Computed values

We ran LAK on r2SCAN geometries on an O atom (bonded to 3 In; 3.80 Å from the defect) at interstitial H (charge -1; as a hydroxyl; nearest metals In at 2.8 Å, In at 2.8 Å, In at 3.0 Å, In at 3.0 Å and In at 3.2 Å) in amorphous In-Ga oxide (In:Ga = 2:1) (remark: such values missed their lab check; a learned potential made the glass; metals trap two of the electrons, and in HSE06 such forms are almost never as stable as charge +1; includes a lasting rearrangement of the glass) and found that its C_Q(¹⁷O) is 3.88 MHz.

We ran HSE06 on r2SCAN geometries on an O atom (bonded to 2 In and 1 Ga; to 2 In, 1 Ga and 1 Zn without the defect; 3.17 Å from the defect) at an O vacancy with one H 4.1 Å away (charge +1; as H on metal; the missing O was bonded to 2 Ga and 1 Zn; the metals nearest to the vacant site are Zn at 2.0 Å, Ga at 2.5 Å, Ga at 3.3 Å, In at 3.6 Å and In at 3.7 Å) in low-density a-InGaZnO4 model with ρ = 4.75 g·cm⁻³ (remark: such values missed their lab check; a learned potential made the glass; includes a lasting rearrangement of the glass) and found that its C_Q(¹⁷O) is 4.53 MHz.